DFT results

In the lab, AgInSe2 (I-42d) shows a formation enthalpy of -241.8 kJ/mol. Calculations on chalcopyrite AgInSe2 (space group I-42d) with DFT (PBE) (remark: doubtful: it includes the strain energy of another functional's geometry) yield an E$_f$ of -0.42 eV/atom.